DFT results

We ran optB88-vdW//rev-vdW-DF2 on the reaction CH3CH2OH* → CH3CH2O* + H* on Ir(111) precovered with 1.9 hfac per nm² (1.61 nm² cell, hfac: hexafluoroacetylacetonate) (remark: not checked against measurements) and found that its energy of reaction with all species adsorbed separately is 0.55 eV.

When an O atom (bonded to 2 In and 2 Zn; 3.63 Å from the defect) at interstitial H (charge +1; as a hydroxyl; nearest metals Zn at 2.4 Å, In at 2.6 Å, In at 2.8 Å, In at 2.9 Å and In at 3.0 Å) in amorphous InZnO_x (In/Zn = 2/1) is calculated with r2SCAN (remark: such values missed their lab check; a learned potential made the glass; the structure isn't a minimum in HSE06), the C_Q(¹⁷O) is 1.83 MHz and the asymmetry η_Q of the quadrupole coupling tensor is 0.66.